CGe2Si5Sn2 (Imm2) | PBEsol | DOS near E_F (about ±0.4 eV): 0.155 states/eV per atom
AlB2-type zirconium diboride(11-20) slab (P6/mmm), 9.4 Å film | PBE (remark: doubtful: the k-mesh, or the interpolation on it, may be too coarse) | DOS near E_F (about ±0.2 eV): 0.437 states/eV per atom
Al9NbTa2 (C2/m), neutral missing Ta atom, 24-atom cell | LDA | average outward relaxation of the first-neighbor shell around the defect: -0.022 angstrom | greatest distance moved by any host atom: 0.133 angstrom
antifluorite magnesium germanide(111) slab (Fm-3m), 7.4 Å film | HSE06@PBE | ionisation energy: 3.64 eV
CdCu2Zr(110) slab (Fm-3m), 4.5 Å film | PW91 (remark: doubtful: it includes the strain energy of another functional's geometry) | surface formation energy: 1.36 J/m2
MgO4Sn3 (Cm) | PBE+D3(BJ) | a-axis lattice constant: 5.163 angstrom | lattice constant b: 4.363 angstrom | unit-cell parameter c: 11.50 angstrom | crystallographic density D_x: 5.782 g/cm^3 | mean NN distance: 2.099 angstrom | lattice angle β of the conventional cell: 99.79 degrees
Ga4S2SeTe (P3m1), neutral Te-on-Ga antisite (site 4 of 4), 32-atom cell | r²SCAN+D3(BJ) | largest atomic spin magnetic moment: 0.151 μB
GaGeTa6 (Pm-3) | PBE | crystallographic density D_x: 14.62 g/cm^3 | mean NN distance: 2.668 angstrom | mean nearest-neighbour (NN) distance of germanium for a coordination number of 12: 2.899 angstrom | mean nearest-neighbour (NN) distance of gallium for a coordination number of 12: 2.900 angstrom